Calculated properties

AuMoNbRu (F$\bar{4}$3m, #216), at 2 GPa
functional: PBE
density of states within about 0.2 eV of the Fermi energy: 1.604 states/eV per atom
avg. Fermi velocity v$_F$: 2.381 10⁵ m/s

Heusler LiPd2Ge (Fm-3m)
functional: PBEsol
density of states within about 0.2 eV of the Fermi energy: 0.445 states/eV per atom
avg. Fermi velocity v$_F$: 7.156 10⁵ m/s
polycrystalline shear modulus in the Voigt-Reuss-Hill approximation: 24.82 GPa
Hill-averaged Young's modulus: 70.22 GPa
elastic stiffness coefficient c$_{11}$: 138.7 GPa
elastic stiffness coefficient c$_{12}$: 135.4 GPa

AgAuSn$_2$ (P$\bar{6}$m2, #187), constrained to the AuCuSn$_2$ lattice
functional: LDA
density of states within about 0.2 eV of the Fermi energy: 0.345 states/eV per atom

CoRu$_7$ (Amm2, #38), uniaxial [001] strain of +1%, laterally clamped
functional: LDA
density of states within about 0.2 eV of the Fermi energy: 0.955 states/eV per atom

HfNbSe4 (P2/m), at 4 GPa
functional: r2SCAN+rVV10
density of states within about 0.2 eV of the Fermi energy: 0.384 states/eV per atom

TaReS4 (P-6m2)
functional: PBE+D3(BJ)
density of states within about 0.2 eV of the Fermi energy: 0.729 states/eV per atom

Ru, biaxially strained by -3.6% in the (11$\bar{2}$0) plane, cell otherwise fixed
functional: LDA
density of states within about 0.2 eV of the Fermi energy: 0.687 states/eV per atom
avg. Fermi velocity v$_F$: 7.354 10⁵ m/s
strain energy: 108.3 meV/atom
half-trace of the in-plane stress tensor (compression negative): -40.05 GPa

AgCu$_2$Sn (R$\bar{3}$m, #166), at 4.5 GPa
functional: PBEsol+D3(BJ)
density of states within about 0.2 eV of the Fermi energy: 0.226 states/eV per atom